formula, symmetry, case, functional, remark, result
cubic metallic rhodium (Rh), Fm-3m, substitutional iridium dopant (Ir_Rh), PBEsol on r2SCAN geometries, not checked against measurements, "dissolution energy of Ir, referenced to bulk Ir -0.09 eV"
the reaction CHCO* → CH* + CO* on Ir(211), -, -, rev-vdW-DF2, -, "C–C distance at the transition state (breaking bond) 1.61 Å; ν_imag of the transition state (magnitude, slab frozen) 379 cm⁻¹; net QTAIM charge on the adsorbate in the transition state -0.38 e; ZPE correction to the forward barrier -0.05 eV"
gaseous IrCp(CO)(PH3), -, name: carbonyl(cyclopentadienyl)(phosphine)iridium, B2GP-PLYP-D3(BJ)//ωB97X-D3(BJ), not checked against measurements, vertical IE 7.02 eV; IP_ad 6.81 eV
amorphous In-Ga-Zn oxide (In:Ga:Zn = 3:1:2), -, "O atom (bonded to 3 In and 1 Zn; 3.38 Å from the defect) at an O vacancy (charge +2; the missing O was bonded to 1 In, 1 Ga and 2 Zn; nearest metals Zn at 2.3 Å, In at 2.7 Å, Zn at 2.7 Å, Ga at 2.9 Å and Ga at 3.3 Å)", HSE06 on r2SCAN geometries, such values missed their lab check; a learned potential made the glass, NQCC C_Q for ¹⁷O 3.02 MHz
amorphous phase of Zn2SiO4, -, "reaction Si-O + H2O → Si-OH + H-O of one molecule with one Si-O bond, local environment of one typical 1.62 Å bond: 4 O around the attacked Si, 1 Si and 2 Zn around the leaving O, whose remaining bonds make 120° and 141° with that bond", PBE0-D3(BJ) on r2SCAN+rVV10 geometries, "barely checked against measurements; a learned potential made the glass; other bonds change too; probably about 0.2 eV too low, to judge by coupled cluster on molecules; the search is unsure in glasses with a metal; the highest of 2 saddles; the attacked bond doesn't fully break", barrier height ΔE‡ relative to the infinitely separated molecule and glass 0.77 eV
α-cristobalite SiO2(101) with a single-silanol density of 4.9 × 10^14 cm⁻², -, "etch step (*CH2)(*O)2SiF + CH3F(g) → (*O)2SiF2 + *CH2(CH3) (CH3F breaking the Si-C back bond; CH2 in place of one of the site's O neighbours), A = 1.63 nm² per surface cell", r2SCAN+rVV10, -, "ZPE(TS) − ZPE(adsorbed state) -0.13 eV; zero-point energy correction to the transition-state energy, relative to the separated reactants -0.09 eV; ΔZPE of adsorption before reaction 0.03 eV"
dissociation of adsorbed CH3C(CH)OH into adsorbed CH3C(C)OH and H on Ru(0001), -, -, rev-vdW-DF2, not checked against measurements, reaction energy at infinite separation of the adsorbed species -0.46 eV
orthorhombic Hf0.5Zr0.5O2 between TiN(111) electrodes with 5.6 more O per nm², -, Ti atom (bonded to 5 N at 2.05 to 2.16 Å and 1 O at 2.24 Å; bonded to the added O; 2.3 Å into the electrode from the electrode's outer plane that the polarization points towards) at O on N's site (1.1 Å into the electrode from the electrode's outer plane that the polarization points towards) in a stack, PBEsol ΔSCF on r2SCAN geometries, atoms' shifts narrowly missed their lab check; one small model of the interface; the oxide has a head-to-head domain wall, "defect-induced shift in the Ti 2p binding energy of the same atom 0.08 eV; Ti 2p chemical shift due to initial-state effects, relative to the same atom in the defect-free system 0.14 eV; final-state (screening) contribution to the Ti 2p binding energy shift relative to the same atom in the defect-free structure -0.06 eV"
two H trapped at one O vacancy in amorphous Ga–Zn–O with an Ga:Zn cation ratio of 1:5, -, -, HISS, a learned potential made the glass; not checked against measurements, "SD over sites of the lowest one-hop barrier, H moving among the metal atoms, q = 0 0.38 eV; std. dev. over sites of the min. single-hop barrier height, 2 H on metals → H on metal + OH, q = 0 0.46 eV; standard deviation among sites of the lowest energy barrier for two metal-bonded hydrogen atoms to combine into H2 in a single hop (charge 0) 0.52 eV"
"In-substituted ZnO (P63mc, Zn-site dopant fraction 1.39%, dopant density 5.9×10²⁰ cm⁻³)", -, "periodic charge-neutral doping, pristine r2SCAN lattice constants, SOC not included", TASK on r2SCAN geometries, not checked against measurements, "rms electron–defect scattering matrix element of the dopant multiplied by supercell volume Ω, for q = 0.40 Å⁻¹ at 0.54 eV from the conduction band edge 180 eV Å³"
inverse spinel dizinc stannate, P4122, "gallium atom occupying a zinc lattice site (Ga_Zn), 4a site, CN = 6 (O), d_avg = 2.13 Å", r2SCAN with HSE06 band edges, a further charge may be stable; this method missed its lab check, "maximum stable charge state, q_max 1 e; lowest stable defect charge state 0.00 e"
"acac detachment on Al/Sc-terminated Al3Sc(111) (Al(N(CH3)2)(acac) → Al(N(CH3)2) + acac, all species adsorbed)", -, acac: acetylacetonate, r2SCAN+rVV10//rev-vdW-DF2, the same calculation in rev-vdW-DF2 missed its lab check; DFT didn't follow the whole path, activation energy (Ea) relative to the adsorbed reactant state 1.09 eV
gas-phase dissociation AlCl2(SMe) → AlCl2 + SMe, -, -, B2GP-PLYP-D3(BJ)//ωB97X-D3(BJ), not checked against measurements, bond dissociation energy (BDE) at 0 K 3.74 eV
CH3CHCHCCH on the mixed aluminum/iridium-terminated IrAl (110) surface, -, -, rev-vdW-DF2, this method missed its lab check, ΔE_ads (negative for stable adsorption) -2.85 eV; formation energy referenced to gas-phase CH4 and H2 4.49 eV
"Mg+Hf co-substituted rocksalt AlN (cation-site fractions: 16.7% Mg, 16.7% Hf)", -, "no applied stress, one SQS realization with cell contents Al32Mg8Hf8N48", HSE06 on r2SCAN+rVV10 geometries, not checked against measurements, "E_VBM − E_VBM(wurtzite), aligned at the anions 0.15 eV; ΔEc relative to wurtzite (anion-aligned) -0.37 eV"
tin–xenon neutral-atom pair in isolation, -, "lowest-lying state found, measured from the free-atom dissociation limit", scalar-relativistic Hartree-Fock, not checked against measurements, energy relative to the separated atoms at R = 1.4 Å 69.88 eV; energy relative to the separated atoms at R = 1.5 Å 49.89 eV; energy relative to the separated atoms at R = 1.6 Å 35.86 eV; energy relative to the separated atoms at R = 1.8 Å 18.65 eV; energy relative to the separated atoms at R = 2 Å 9.734 eV; energy relative to the separated atoms at R = 2.2 Å 5.104 eV
"Mo(110), with half a layer of O in threefold hollows (2×1)", -, "C atom (bonded to H, 2 C and Mg; C-C 1.39 to 1.44 Å, C-Mg 2.40 Å) of intact adsorbed MgCp2, coverage 0.89 per nm²", r2SCAN ΔSCF on r2SCAN+rVV10 geometries, "not checked against measurements; partly dissociated, with a bond stretched by over 18%", "core-level C 1s binding-energy shift (relative to C bonded to H, 2 C and Mg in gaseous MgCp2, after adding the adsorbate-free surface's work function) -0.96 eV; initial-state part of the C 1s shift (relative to C bonded to H, 2 C and Mg in gaseous MgCp2, after adding the adsorbate-free surface's work function) 1.40 eV; final-state (screening) part of the C 1s shift (relative to C bonded to H, 2 C and Mg in gaseous MgCp2, after adding the adsorbate-free surface's work function) -2.36 eV"
elementary step AlH(CH3)2* + TiF4* → AlH(CH3)2F* + TiF3* on the Al-terminated (110) surface of γ-TiAl, -, -, RPBE//rev-vdW-DF2, -, ΔE‡ from the separately adsorbed reactants 0.63 eV
InGaZnO4 (amorphous), -, "In atom (neighbours O at 2.12, 2.14, 2.21 and 2.31 Å; H at 1.80 Å; nearest metal In at 3.14 Å; 1.8 Å from the defect) at an O vacancy holding one H (charge -1; as H on metal; the missing O was bonded to 2 In and 2 Zn; nearest metals In at 2.0 Å, Zn at 2.0 Å, In at 2.5 Å, Zn at 2.8 Å and Ga at 3.6 Å)", HSE06 on r2SCAN geometries, "such values missed their lab check, which had only other elements; a learned potential made the glass; it may ionize in a larger cell; metals trap two of the electrons, and in HSE06 such forms are almost never as stable as charge +1", C_Q(¹¹⁵In) -315 MHz; quadrupolar asymmetry 0.81
tetragonal (P42/nmc) ZrO2 with Ca on 3.12% of the cation sites and compensating vacancies on 1.56% of the O sites, -, "clamped to the polar phase's (111) plane at -2% biaxial strain, in its own lowest orientation, one quasi-random Zr31CaO63 cell", r2SCAN+rVV10, not checked against measurements, average ion-clamped dielectric constant ε∞ 5.03
gas-phase DEA reaction RuOF2 + e⁻ → RuF2⁻ + O, -, -, CCSD(T)//ωB97X-D3(BJ), not checked against measurements; some of this molecule's thresholds have a large triples correction, thermodynamic threshold energy at 0 K 2.26 eV
"scandium-doped Hf0.5Zr0.5O2 in the polar Pca2_1 phase, Sc on 6.25% of cation sites with compensating V_O on 1.56% of O sites", -, "ε = +1% (biaxial), (111) film, Hf15Zr15Sc2O63 SQS supercell, uniform P reversal, oxygen moving across the cation planes via a Pbcm structure", HSE06 on r2SCAN+rVV10 geometries, -, computed bandgap energy (at the transition state) 4.96 eV
vapor-phase oxidative addition (OA) step Co(CO)2(NO) + Si2H6 → Co(SiH3)2(CO)2(NO), -, -, ωB97X-D3(BJ), spin-contaminated; the path may end in a higher isomer of the product, ΔS of reaction at 1 bar and 298 K -179.5 J/(mol K); change in zero-point energy on reaction 12.3 kJ mol⁻¹
"capacitor at V = 0 (film: wurtzite Al0.75Y0.25N (0001), both electrodes: NiSi2 (111) with Si termination)", -, "8 cation planes thick, ordered alloy with zigzag chains of the rarer cation, fluorite-type NiSi2 strained to fit the film, abrupt single-domain model", r2SCAN+rVV10, not checked against measurements, minimum principal strain of the electrode matched to the film (tensile positive) -2.2 %; algebraically larger principal strain of the electrode made commensurate with the film (compression negative) 1.6 %